When ordered PbHf0.5Ti0.5O3 (P4mm) is calculated with GW (G0W0@PBE), the calculated band gap is 3.54 eV.
We ran WC on Al2 As1 Ga1 N2 (P21) and found that its calculated Eg (direct) is 2.013 eV.
We ran DFT-PBEsol on Ca1 Mg1 S2 (R-3m) and found that its cell volume per atom is 19.8 Å³ per atom.
We ran MACE-MPA-0 (machine-learned potential) on C2 Cd2 Re1 (Imm2) (remark: without LO-TO splitting) and found that its highest phonon wavenumber at q = 0 (without LO–TO splitting) is 524 1/cm.
We ran MACE-MPA-0 (machine-learned potential) on Ca3 F8 Zn1 (Cmmm) (-2.4% biaxial strain in the (100) plane) and found that its cell volume per atom is 14.8 Å³ per atom.
When Al1 As1 B1 Sb1 (Pmm2) is calculated with DFT-PBEsol, the G_VRH is 48.58 GPa and the E_Hill is 120.8 GPa.
When Al6 As3 P1 Sb2 (Cm) (at 2 GPa) is calculated with DFT-PBE, the cell volume per atom is 24.3 Å³ per atom.
When WP2 (Cmc21) (-2% uniaxial strain along [010]) is calculated with DFT-PBE, the distance from phosphorus to the furthest atom in its first coordination sphere is 2.160 Å and the strain averaged over the two transverse directions is 0.501 %.